Simulation summary

DFT-HSE06 predicts that a cadmium substitutional on scandium in Li2ScMnS4 in No. 10 (1-in-4 replacement) has a ΔE_sub of 5.2 eV.
N12 predicts that a tin substitutional on arsenic (site 2 of 3) in SrPt4As6 in No. 15 (1-in-24 replacement) (remark: doubtful: it includes the strain energy of another functional's geometry) has a ΔE_sub of 1.0 eV.
TM gives Li substituting for Ca (6-fold site) in Ca5Ir3O12 in P-62m (1 in 10) (remark: doubtful: it includes the strain energy of another functional's geometry) a ΔE_sub of 3.9 eV.
DFT-r2SCAN predicts that a cadmium substitutional on silver in SrScAgTe3 in No. 11 (1-in-4 replacement) has a ΔE_sub of 0.5 eV.
r²SCAN+SOC gives Hf substituting for Zr in Zr4NbC4 in I4/m (1 in 16) (remark: doubtful: it includes the strain energy of another functional's geometry) a ΔE_sub of -0.1 eV.
PET-OMAD-S (machine-learned potential) predicts that a scandium substitutional on platinum in L12 Pt3Ag in No. 221 (1-in-24 replacement) has a ΔE_sub of -3.1 eV.
MS2 predicts that Mg substituting for Al (site 1 of 3) in Ga3Al3P5Sb in Cm (1 in 9) (remark: doubtful: it includes the strain energy of another functional's geometry) has a ΔE_sub of 0.7 eV.
DFT-r2SCAN gives a zinc substitutional on cobalt (next to 4 Co and 4 Ir) in IrCo2Ga in No. 216 (1-in-16 replacement) (remark: doubtful: it includes the strain energy of another functional's geometry) a ΔE_sub of -0.6 eV.
rMS-RPBEl gives a lead substitutional on molybdenum in Nb2MoRu in No. 225 (1-in-8 replacement) (remark: doubtful: it includes the strain energy of another functional's geometry) a ΔE_sub of 2.6 eV.
DFT-r2SCAN gives a silver substitutional on germanium (6-fold site) in Al6Ge5 in No. 167 (1-in-20 replacement) (remark: doubtful) a ΔE_sub of 1.1 eV.
DFT-HSE06 gives a selenium substitutional on oxygen (site 3 of 4) in Fe2Bi5O12 in No. 2 (1-in-24 replacement) (remark: not the ground state; doubtful: it includes the strain energy of another functional's geometry) a ΔE_sub of 1.1 eV.
BEEF-vdW predicts that an indium substitutional on platinum in Pt2CuAl in No. 123 (1-in-16 replacement) (remark: doubtful: it includes the strain energy of another functional's geometry) has a ΔE_sub of 1.7 eV.
DFT-r2SCAN predicts that a germanium substitutional on oxygen (site 1 of 4) in CaGa4O7 in No. 15 (1-in-14 replacement) has a ΔE_sub of 7.1 eV.
vdW-DF3-opt2 gives Sb substituting for Ge in Y5Ge3 in P63/mcm (1 in 12) (remark: doubtful: it includes the strain energy of another functional's geometry) a ΔE_sub of -0.3 eV.
PET-OMat-S (machine-learned potential) predicts that a silver substitutional on cobalt in VCo3 in No. 221 (1-in-24 replacement) has a ΔE_sub of 1.8 eV.
SevenNet-l3i5 (machine-learned potential) predicts that a copper substitutional on gallium (4-fold site) in Ca2ZnGa3Al4 in No. 115 (1-in-12 replacement) has a ΔE_sub of 0.1 eV.
PET-OMat-S (machine-learned potential) gives a gallium substitutional on zinc in LaIrZn in No. 157 (1-in-9 replacement) a ΔE_sub of -0.5 eV.
N12 gives a palladium substitutional on platinum (4-fold site) in Ba2Pt3AuGa4 in No. 115 (1-in-12 replacement) (remark: doubtful: it includes the strain energy of another functional's geometry) a ΔE_sub of 0.1 eV.
DFT-HSE06 gives a tungsten substitutional on molybdenum (site 2 of 2) in V5Mo3 in No. 123 (1-in-12 replacement) a ΔE_sub of 0.1 eV.
DFT-PBEsol predicts that a selenium substitutional on arsenic (site 1 of 3) in In8N3As5 in No. 25 (1-in-10 replacement) has a ΔE_sub of -0.8 eV.
SevenNet-l3i5 (machine-learned potential) predicts that Cr substituting for Mo (next to 2 Mo and 6 V) in V3Mo4 in R-3 (1 in 16) has a ΔE_sub of 0.0 eV.
DFT-PBEsol gives a bismuth substitutional on tellurium (site 5 of 6) in ordered Cd0.375Zn0.625Te in No. 25 (1-in-16 replacement) (remark: doubtful) a ΔE_sub of 1.7 eV.
r²SCAN+rVV10 predicts that Pt substituting for Ir in La2MnIr3 in R-3m (1 in 12) (remark: doubtful: it includes the strain energy of another functional's geometry) has a ΔE_sub of -0.7 eV.
LAK predicts that a tantalum substitutional on tungsten in Al2WO6 in No. 136 (1-in-4 replacement) (remark: doubtful: it includes the strain energy of another functional's geometry) has a ΔE_sub of -0.9 eV.
r²SCAN+rVV10 predicts that P substituting for Si (site 1 of 4) in Ge3Si in P3m1 (1 in 12) (remark: doubtful: it includes the strain energy of another functional's geometry) has a ΔE_sub of 0.5 eV.
DFT-r2SCAN gives a sulfur substitutional on carbon (site 3 of 3) in Ti8C4O3 in No. 12 (1-in-8 replacement) a ΔE_sub of 0.4 eV.
DFT-r2SCAN predicts that a lead substitutional on silver in AuAg2In in No. 139 (1-in-18 replacement) has a ΔE_sub of 0.7 eV.
DFT (LDA) gives a gallium substitutional on silicon (site 1 of 3) in ZrTi2Pt3Si3 in No. 156 (1-in-12 replacement) (remark: doubtful: it includes the strain energy of another functional's geometry) a ΔE_sub of 1.0 eV.
DFT-HSE06 predicts that a lead substitutional on gallium (site 3 of 3) in ordered Ga0.75Al0.25As0.5Sb0.5 in No. 6 (1-in-12 replacement) (remark: doubtful: it includes the strain energy of another functional's geometry) has a ΔE_sub of 1.9 eV.
r²SCAN+D3(BJ) predicts that a fluorine substitutional on oxygen (site 3 of 8) in ordered Mg0.875Zn0.125O in No. 8 (1-in-32 replacement) (remark: doubtful: it includes the strain energy of another functional's geometry) has a ΔE_sub of 1.2 eV.
MACE-MPA-0 (machine-learned potential) gives an iron substitutional on nickel in YNiP in No. 194 (1-in-12 replacement) a ΔE_sub of 1.0 eV.
SevenNet-0 (machine-learned potential) gives a bismuth substitutional on antimony (4-fold site) in Ca2Rh4InSb3 in No. 21 (1-in-9 replacement) a ΔE_sub of 0.6 eV.